{"formula": "Ti₄P₅", "sg": "I4/m, #87", "xc": "PBEsol+DMFT", "largest local d moment surviving at long times in the paramagnet [μB]": 0.066, "largest equal-time local magnetic moment of any d shell [μB]": 1.561, "quasi-particle mass in units of the bare band mass": 1.107}
{"formula": "ScTiB₄", "sg": "P6/mmm, #191", "xc": "PBEsol+DMFT", "largest local d moment surviving at long times in the paramagnet [μB]": 0.067, "largest equal-time local magnetic moment of any d shell [μB]": 1.539, "quasi-particle mass in units of the bare band mass": 1.044}
{"formula": "CV₂", "sg": "P-3m1, #164", "case": "-2.4% uniaxial strain along [11-20]", "xc": "PBEsol+DMFT", "largest local d moment surviving at long times in the paramagnet [μB]": 0.065, "largest equal-time local magnetic moment of any d shell [μB]": 1.767, "quasi-particle mass in units of the bare band mass": 1.196}
{"formula": "TaPd₅", "sg": "Cmmm, #65", "case": "+0.8% biaxial strain in the (010) plane", "xc": "PBEsol+DMFT", "largest local d moment surviving at long times in the paramagnet [μB]": 0.008, "largest equal-time local magnetic moment of any d shell [μB]": 0.744, "quasi-particle mass in units of the bare band mass": 1.024}
{"formula": "CrCo₃Ni", "sg": "Cm, #8", "xc": "PBEsol+DMFT", "largest local d moment surviving at long times in the paramagnet [μB]": 0.890, "largest equal-time local magnetic moment of any d shell [μB]": 2.345, "quasi-particle mass in units of the bare band mass": 1.978}
{"formula": "MnCo₂Sn", "sg": "Fm-3m, #225", "case": "-1.5% biaxial strain in the (001) plane", "xc": "PBEsol+DMFT", "largest local d moment surviving at long times in the paramagnet [μB]": 3.522, "largest equal-time local magnetic moment of any d shell [μB]": 3.678}
{"formula": "NbNiGe", "sg": "I4/mmm, #139", "xc": "PBEsol+DMFT", "largest local d moment surviving at long times in the paramagnet [μB]": 0.117, "largest equal-time local magnetic moment of any d shell [μB]": 1.736, "quasi-particle mass in units of the bare band mass": 1.339}
{"formula": "Ti₆HfNb₂In₃", "sg": "Cmmm, #65", "xc": "PBEsol+DMFT", "largest local d moment surviving at long times in the paramagnet [μB]": 0.196, "largest equal-time local magnetic moment of any d shell [μB]": 1.745, "quasi-particle mass in units of the bare band mass": 1.174}
{"formula": "HfMnAu₄", "sg": "P4/mmm, #123", "case": "at 4 GPa", "xc": "PBEsol+DMFT", "largest local d moment surviving at long times in the paramagnet [μB]": 3.866, "largest equal-time local magnetic moment of any d shell [μB]": 3.957}
{"formula": "CuSiO₃", "sg": "Pmma, #51", "case": "+1.5% uniaxial strain along [010]", "xc": "PBEsol+DMFT", "remark": "not the ground state", "largest local d moment surviving at long times in the paramagnet [μB]": 0.859, "largest equal-time local magnetic moment of any d shell [μB]": 0.938}
{"formula": "YVN₂", "sg": "P6₃/mmc, #194", "xc": "PBEsol+DMFT", "largest local d moment surviving at long times in the paramagnet [μB]": 0.065, "largest equal-time local magnetic moment of any d shell [μB]": 1.713}
{"formula": "LaNi2P2", "sg": "I4/mmm", "case": "+2% biaxial strain in the (001) plane", "xc": "PBEsol+DMFT", "largest local d moment surviving at long times in the paramagnet [μB]": 0.043, "largest equal-time local magnetic moment of any d shell [μB]": 0.983, "quasi-particle mass in units of the bare band mass": 1.188}
{"formula": "Cr₆AlGaN₂", "sg": "Fm-3m, #225", "xc": "PBEsol+DMFT", "largest local d moment surviving at long times in the paramagnet [μB]": 0.712, "largest equal-time local magnetic moment of any d shell [μB]": 2.138, "quasi-particle mass in units of the bare band mass": 1.747}
{"formula": "NbF₄", "sg": "I4/mmm, #139", "case": "+2% uniaxial strain along [100], other dimensions held", "xc": "PBEsol+DMFT", "largest local d moment surviving at long times in the paramagnet [μB]": 0.949, "largest equal-time local magnetic moment of any d shell [μB]": 1.354}
{"formula": "NbW", "sg": "Fd-3m, #227", "xc": "PBEsol+DMFT", "largest local d moment surviving at long times in the paramagnet [μB]": 0.084, "largest equal-time local magnetic moment of any d shell [μB]": 1.710, "quasi-particle mass in units of the bare band mass": 1.051}
{"formula": "Ta₂W₃Mo₄", "sg": "P-3m1, #164", "xc": "PBEsol+DMFT", "largest local d moment surviving at long times in the paramagnet [μB]": 0.034, "largest equal-time local magnetic moment of any d shell [μB]": 1.717, "quasi-particle mass in units of the bare band mass": 1.040}
{"formula": "hexagonal NiTe", "xc": "PBEsol+DMFT", "largest local d moment surviving at long times in the paramagnet [μB]": 0.107, "largest equal-time local magnetic moment of any d shell [μB]": 0.985, "quasi-particle mass in units of the bare band mass": 1.373}
{"formula": "YRh₂Sn", "sg": "I4/mmm, #139", "case": "+4.5% shear strain between [110] and [001]", "xc": "PBEsol+DMFT", "largest local d moment surviving at long times in the paramagnet [μB]": 0.048, "largest equal-time local magnetic moment of any d shell [μB]": 1.171, "quasi-particle mass in units of the bare band mass": 1.083}
{"formula": "Ta₃Nb₃As₃SbP₂", "sg": "C2, #5", "xc": "PBEsol+DMFT", "largest local d moment surviving at long times in the paramagnet [μB]": 0.048, "largest equal-time local magnetic moment of any d shell [μB]": 1.731, "quasi-particle mass in units of the bare band mass": 1.048}
{"formula": "Co2AlSi", "sg": "Fm-3m", "case": "-0.8% biaxial strain in the (110) plane", "xc": "PBEsol+DMFT", "largest local d moment surviving at long times in the paramagnet [μB]": 0.288, "largest equal-time local magnetic moment of any d shell [μB]": 1.317, "quasi-particle mass in units of the bare band mass": 1.588}
{"formula": "MnCo2Pd", "sg": "P4mm", "case": "at 3 GPa", "xc": "PBEsol+DMFT", "largest local d moment surviving at long times in the paramagnet [μB]": 3.721, "largest equal-time local magnetic moment of any d shell [μB]": 3.847}
{"formula": "TaNiSi", "sg": "F-43m", "case": "-1% biaxial strain in the (001) plane", "xc": "PBEsol+DMFT", "largest local d moment surviving at long times in the paramagnet [μB]": 0.037, "largest equal-time local magnetic moment of any d shell [μB]": 1.033, "quasi-particle mass in units of the bare band mass": 1.054}
{"formula": "W₂V₂SSe₇", "sg": "P3m1, #156", "xc": "PBEsol+DMFT", "largest local d moment surviving at long times in the paramagnet [μB]": 0.590, "largest equal-time local magnetic moment of any d shell [μB]": 1.868, "quasi-particle mass in units of the bare band mass": 1.554}
{"formula": "TiN", "sg": "F-43m", "xc": "PBEsol+DMFT", "largest local d moment surviving at long times in the paramagnet [μB]": 0.064, "largest equal-time local magnetic moment of any d shell [μB]": 1.405, "quasi-particle mass in units of the bare band mass": 1.149}
{"formula": "RuAl₃", "sg": "Pm-3n, #223", "xc": "PBEsol+DMFT", "largest local d moment surviving at long times in the paramagnet [μB]": 0.062, "largest equal-time local magnetic moment of any d shell [μB]": 1.404, "quasi-particle mass in units of the bare band mass": 1.072}
{"formula": "Nb₂CSb MAX phase", "xc": "PBEsol+DMFT", "largest local d moment surviving at long times in the paramagnet [μB]": 0.104, "largest equal-time local magnetic moment of any d shell [μB]": 1.702, "quasi-particle mass in units of the bare band mass": 1.084}
{"formula": "PtNi₂Pb", "sg": "I-4m2, #119", "case": "on the lattice of PtNi2Ga", "xc": "PBEsol+DMFT", "largest local d moment surviving at long times in the paramagnet [μB]": 0.108, "largest equal-time local magnetic moment of any d shell [μB]": 0.945, "quasi-particle mass in units of the bare band mass": 1.378}
{"formula": "Hf₂VSe₄Te₂", "sg": "P3m1, #156", "xc": "PBEsol+DMFT", "largest local d moment surviving at long times in the paramagnet [μB]": 1.484, "largest equal-time local magnetic moment of any d shell [μB]": 2.251, "quasi-particle mass in units of the bare band mass": 2.544}
{"formula": "Rb₂CrF₅", "sg": "P4/mmm, #123", "xc": "PBEsol+DMFT", "largest local d moment surviving at long times in the paramagnet [μB]": 2.924, "largest equal-time local magnetic moment of any d shell [μB]": 3.008}
{"formula": "Mn₄Ru₂AlGa₅", "sg": "I4mm, #107", "xc": "PBEsol+DMFT", "remark": "not the ground state", "largest local d moment surviving at long times in the paramagnet [μB]": 3.005, "largest equal-time local magnetic moment of any d shell [μB]": 3.284}
{"formula": "W₂RuAl", "sg": "I4/mmm, #139", "xc": "PBEsol+DMFT", "largest local d moment surviving at long times in the paramagnet [μB]": 0.135, "largest equal-time local magnetic moment of any d shell [μB]": 1.489, "quasi-particle mass in units of the bare band mass": 1.094}
{"formula": "HfRhCuSi2", "sg": "F222", "xc": "PBEsol+DMFT", "largest local d moment surviving at long times in the paramagnet [μB]": 0.040, "largest equal-time local magnetic moment of any d shell [μB]": 1.126, "quasi-particle mass in units of the bare band mass": 1.025}